Calculations on the cubic cobalt nickel silicide Co₇NiSi₁₆ (111) surface (Fm3̄m) with r²SCAN (remark: on the second side of (111), O next to Si, H to Co and Si) yield an EFS(H₂O dissociation, adjacent fragments, r²SCAN) of -1.20 eV. Calculations on the orthorhombic intermetallic LaNi₂In (001) surface (Pmma) with r²SCAN (remark: on (001), next to In and La) yield an EFS(H₂O dissociation, adjacent fragments, r²SCAN) of -1.27 eV.